H atoms dispersed at random in the lattice interstices of Cu in Fm3̄m, #225 (12.0 per 100 lattice sites, atoms at rest, averaged over directions) was studied in PBEsol + Kubo-Greenwood (remark: not checked against measurements), where its residual resistivity equals 13.1 μΩ cm and its residual resistivity per defect concentration equals 1.1 μΩ cm per % of sites.
N atoms dispersed at random in the lattice interstices of W in Im3̄m, #229 (6.0 per 100 lattice sites, atoms at rest, averaged over directions) was studied in r2SCAN + Kubo-Greenwood on PBEsol geometries (remark: not checked against measurements; spin-orbit coupling, which is left out, would probably raise it), where its residual resistivity equals 44.3 μΩ cm and its residual resistivity per defect concentration equals 7.4 μΩ cm per % of sites.
Random vacancies on the Ta sublattice of TaN in Fm3̄m, #225 (2.9 per 100 lattice sites, or 6% of the Ta sites, atoms at rest, averaged over directions) was studied in r2SCAN + Kubo-Greenwood on PBEsol geometries (remark: not checked against measurements; over 15% unsure, as the sampled cells differ; may be somewhat high, as the method gives the perfect crystal a resistivity too; the perfect host distorts too; part may come from the host's own distortion), where its residual resistivity equals 67.8 μΩ cm and its residual resistivity per defect concentration equals 24 μΩ cm per % of sites.
O atoms dispersed at random in the lattice interstices of Al₂Cu in I4/mcm, #140 (2.9 per 100 lattice sites, atoms at rest, averaged over directions) was studied in r2SCAN + Kubo-Greenwood on PBEsol geometries (remark: not checked against measurements), where its residual resistivity equals 22.2 μΩ cm and its residual resistivity per defect concentration equals 7.8 μΩ cm per % of sites.
Within LDA + Kubo-Greenwood on PBEsol geometries, amorphous Ru2Si (melt-quenched, atoms at rest) (remark: the same calculation in r2SCAN missed its lab check on glasses; a learned potential made the glass) is found to have a residual resistivity of 168 μΩ cm.
Within LDA + Kubo-Greenwood on PBEsol geometries, N atoms dispersed at random in the lattice interstices of Ta in Im3̄m, #229 (12.0 per 100 lattice sites, atoms at rest, averaged over directions) (remark: not checked against measurements) is found to have a residual resistivity of 58.2 μΩ cm and a residual resistivity per defect concentration of 4.9 μΩ cm per % of sites.
Within LDA + Kubo-Greenwood on PBEsol geometries, C atoms dispersed at random in the lattice interstices of WSi₂ in I4/mmm, #139 (3.2 per 100 lattice sites, atoms at rest, averaged over directions) (remark: not checked against measurements; the extrapolation to zero broadening is over 20% unsure; the cells have too few levels near the Fermi level for a sure extrapolation; the host has few or slow carriers, so it may be off severalfold; the interstitials may not be on their most stable site; another site could change it twofold or more) is found to have a residual resistivity of 108 μΩ cm and a residual resistivity per defect concentration of 34 μΩ cm per % of sites.
amorphous Ta48Al12C40 (melt-quenched, atoms at rest) was studied in LDA + Kubo-Greenwood on PBEsol geometries (remark: the same calculation in r2SCAN missed its lab check on glasses; some light atoms bonded to each other; one sample is partly crystalline; a learned potential made the glass), where its residual resistivity equals 202 μΩ cm.
Random vacancies on the Ti sublattice of TiSi₂ in Cmcm, #63 (6.1 per 100 lattice sites, or 18% of the Ti sites, atoms at rest, averaged over directions) was studied in r2SCAN + Kubo-Greenwood on PBEsol geometries (remark: not checked against measurements), where its residual resistivity equals 165 μΩ cm and its residual resistivity per defect concentration equals 27 μΩ cm per % of sites.
Within LDA + Kubo-Greenwood on PBEsol geometries, site-exchange disorder in Mo₃Si in Pm3̄n, #223 (long-range order parameter 0.89, where 1 is ordered and 0 random, atoms at rest, averaged over directions) (remark: not checked against measurements) is found to have a residual resistivity of 68.5 μΩ cm.
Randomly placed Mo vacancies in MoSi2 in I4/mmm (3.2 per 100 lattice sites, or 10% of the Mo sites, atoms at rest, averaged over directions) was studied in PBEsol + Kubo-Greenwood (remark: not checked against measurements; over 15% unsure, as the sampled cells differ; the extrapolation to zero broadening is over 20% unsure; the cells have too few levels near the Fermi level for a sure extrapolation; the true value may be far higher, owing to localization; the host has few or slow carriers, so it may be off severalfold), where its residual resistivity equals 704 μΩ cm and its residual resistivity per defect concentration equals 220 μΩ cm per % of sites.
Within r2SCAN + Kubo-Greenwood on PBEsol geometries, random substitution of carbon by chlorine in TiC in Fm3̄m, #225 (5.8 per 100 lattice sites, or 12% of the C sites, atoms at rest, averaged over directions) (remark: not checked against measurements) is found to have a residual resistivity of 99.8 μΩ cm and a residual resistivity per defect concentration of 17 μΩ cm per % of sites.
Within LDA + Kubo-Greenwood on PBEsol geometries, random vacancies on the Sc sublattice of ScAl₃ in Pm3̄m, #221 (2.9 per 100 lattice sites, or 12% of the Sc sites, atoms at rest, averaged over directions) (remark: not checked against measurements) is found to have a residual resistivity of 34.6 μΩ cm and a residual resistivity per defect concentration of 12 μΩ cm per % of sites.
Within r2SCAN + Kubo-Greenwood on PBEsol geometries, random vacancies on the Pd sublattice of Pd₂Si in P6̄2m, #189 (5.8 per 100 lattice sites, or 9% of the Pd sites, atoms at rest, averaged over directions) (remark: not checked against measurements; the extrapolation to zero broadening is over 20% unsure; part may come from the host's own distortion; a cell changed shape, which a film might not allow) is found to have a residual resistivity of 41.5 μΩ cm and a residual resistivity per defect concentration of 7.1 μΩ cm per % of sites.
Within PBEsol + Kubo-Greenwood, random substitution of titanium by silicon in TiSi in Pnma, #62 (3.1 per 100 lattice sites, or 6% of the Ti sites, atoms at rest, averaged over directions) (remark: not checked against measurements; may be somewhat high, as the method gives the perfect crystal a resistivity too; the host has few or slow carriers, so it may be off severalfold) is found to have a residual resistivity of 137 μΩ cm and a residual resistivity per defect concentration of 44 μΩ cm per % of sites.
Within r2SCAN + Kubo-Greenwood on PBEsol geometries, non-crystalline Sc₂₀Al₈₀ (melt-quenched, atoms at rest) (remark: this method missed its lab check on glasses; a learned potential made the glass) is found to have a residual resistivity of 94.2 μΩ cm.
Random vacancies on the Mo sublattice of AlMo₃ in Pm3̄n, #223 (3.1 per 100 lattice sites, or 4% of the Mo sites, atoms at rest, averaged over directions) was studied in r2SCAN + Kubo-Greenwood on PBEsol geometries (remark: not checked against measurements), where its residual resistivity equals 136 μΩ cm and its residual resistivity per defect concentration equals 44 μΩ cm per % of sites.
Random vacancies on the Mo sublattice of Mo₅Si₃ in I4/mcm, #140 (6.2 per 100 lattice sites, or 10% of the Mo sites, atoms at rest, averaged over directions) was studied in LDA + Kubo-Greenwood on PBEsol geometries (remark: not checked against measurements; may be somewhat high, as the method gives the perfect crystal a resistivity too), where its residual resistivity equals 142 μΩ cm and its residual resistivity per defect concentration equals 23 μΩ cm per % of sites.
Within r2SCAN + Kubo-Greenwood on PBEsol geometries, random substitution of titanium by aluminum in TiN in Fm3̄m, #225 (2.9 per 100 lattice sites, or 6% of the Ti sites, atoms at rest, averaged over directions) (remark: not checked against measurements) is found to have a residual resistivity of 12.8 μΩ cm and a residual resistivity per defect concentration of 4.4 μΩ cm per % of sites.
Within r2SCAN + Kubo-Greenwood on PBEsol geometries, randomly placed Al vacancies in HfAl in Cmcm (6.2 per 100 lattice sites, or 12% of the Al sites, atoms at rest, averaged over directions) (remark: not checked against measurements) is found to have a residual resistivity of 100 μΩ cm and a residual resistivity per defect concentration of 16 μΩ cm per % of sites.
Site-exchange disorder in AlY in Cmcm, #63 (long-range order parameter 0.00, where 1 is ordered and 0 random, atoms at rest, averaged over directions) was studied in PBEsol + Kubo-Greenwood (remark: not checked against measurements; even the perfect host changes shape in PBEsol, so it may not keep this structure; the lattice partly rebuilt itself on relaxing; a cell changed shape, which a film might not allow), where its residual resistivity equals 193 μΩ cm.
Within LDA + Kubo-Greenwood on PBEsol geometries, O atoms dispersed at random in the lattice interstices of AlNi in Pm3̄m, #221 (2.8 per 100 lattice sites, atoms at rest, averaged over directions) (remark: not checked against measurements; not fully relaxed) is found to have a residual resistivity of 32.3 μΩ cm and a residual resistivity per defect concentration of 11 μΩ cm per % of sites.
Within PBEsol + Kubo-Greenwood, random substitution of tantalum by tungsten in TaC in Fm3̄m, #225 (2.9 per 100 lattice sites, or 6% of the Ta sites, atoms at rest, averaged over directions) (remark: not checked against measurements) is found to have a residual resistivity of 6.5 μΩ cm and a residual resistivity per defect concentration of 2.3 μΩ cm per % of sites.
Within LDA + Kubo-Greenwood on PBEsol geometries, randomly placed O atoms on C sites in WC in P-6m2 (5.9 per 100 lattice sites, or 12% of the C sites, atoms at rest, averaged over directions) (remark: not checked against measurements; over 15% unsure, as the sampled cells differ) is found to have a residual resistivity of 16.8 μΩ cm and a residual resistivity per defect concentration of 2.9 μΩ cm per % of sites.
Random vacancies on the Ti sublattice of AlTi in P4/mmm, #123 (11.8 per 100 lattice sites, or 24% of the Ti sites, atoms at rest, averaged over directions) was studied in r2SCAN + Kubo-Greenwood on PBEsol geometries (remark: not checked against measurements; the lattice partly rebuilt itself on relaxing; a cell changed shape, which a film might not allow; not fully relaxed), where its residual resistivity equals 208 μΩ cm and its residual resistivity per defect concentration equals 18 μΩ cm per % of sites.
Randomly placed interstitial N atoms in Al in Fm-3m (2.9 per 100 lattice sites, atoms at rest, averaged over directions) was studied in r2SCAN + Kubo-Greenwood on PBEsol geometries (remark: not checked against measurements), where its residual resistivity equals 10.9 μΩ cm and its residual resistivity per defect concentration equals 3.8 μΩ cm per % of sites.
non-crystalline Ta₄₅Si₃₀N₂₅ (melt-quenched, atoms at rest) was studied in LDA + Kubo-Greenwood on PBEsol geometries (remark: the same calculation in r2SCAN missed its lab check on glasses; a learned potential made the glass), where its residual resistivity equals 215 μΩ cm.
Random substitution of copper by aluminum in AlCu in C2/m, #12 (12.0 per 100 lattice sites, or 24% of the Cu sites, atoms at rest, averaged over directions) was studied in PBEsol + Kubo-Greenwood (remark: not checked against measurements), where its residual resistivity equals 42.5 μΩ cm and its residual resistivity per defect concentration equals 3.5 μΩ cm per % of sites.
Random substitution of nickel by silicon in Ni₃Si in Pm3̄m, #221 (5.8 per 100 lattice sites, or 8% of the Ni sites, atoms at rest, averaged over directions) was studied in LDA + Kubo-Greenwood on PBEsol geometries (remark: not checked against measurements; unreliable and perhaps mostly an artifact, as the method gives even the perfect crystal a sizable resistivity; the host has few or slow carriers, so it may be off severalfold), where its residual resistivity equals 89.0 μΩ cm and its residual resistivity per defect concentration equals 15 μΩ cm per % of sites.
Within PBEsol + Kubo-Greenwood, randomly placed Al atoms on Hf sites in HfN in Fm-3m (5.8 per 100 lattice sites, or 12% of the Hf sites, atoms at rest, averaged over directions) (remark: not checked against measurements) is found to have a residual resistivity of 25.4 μΩ cm and a residual resistivity per defect concentration of 4.4 μΩ cm per % of sites.
Random vacancies on the Ni sublattice of Ni₂Si in Pnma, #62 (12.0 per 100 lattice sites, or 18% of the Ni sites, atoms at rest, averaged over directions) was studied in LDA + Kubo-Greenwood on PBEsol geometries (remark: not checked against measurements), where its residual resistivity equals 77.6 μΩ cm and its residual resistivity per defect concentration equals 6.5 μΩ cm per % of sites.
Randomly placed Ru vacancies in Ru2Al3 in I4/mmm (6.0 per 100 lattice sites, or 15% of the Ru sites, atoms at rest, averaged over directions) was studied in LDA + Kubo-Greenwood on PBEsol geometries (remark: not checked against measurements), where its residual resistivity equals 114 μΩ cm and its residual resistivity per defect concentration equals 19 μΩ cm per % of sites.